First-principles data

Crystal, Case, Functional, Remark, Quadrupole coupling C_Q of ¹⁷O [MHz], Field-gradient asymmetry η
reduced-density amorphous InGaZnO4 (ρ = 4.75 g cm⁻³), "O atom (bonded to 2 Ga and 1 Zn; 2.39 Å from the defect) at an O vacancy (charge +2; the missing O was bonded to 1 In and 2 Ga; nearest metals Ga at 1.9 Å, Ga at 2.0 Å, In at 2.4 Å, Ga at 3.3 Å and Ga at 3.5 Å)", DFT (r2SCAN), "such values missed their lab check; a learned potential made the glass; the sign means little, as η is near 1", -4.86, 0.96